Formula & System & Functional & DOS near E$_{F}$ (about ±0.2 eV) [states/eV per atom] & Energy difference ΔE with respect to the unstrained lattice [meV/atom] & Shear stress [GPa] \\
\hline
AlB2-type ZrB$_{2}$ & +3% shear strain between [0001] and [1-100] & HISS & 0.080 & 8.245 & 8.720 \\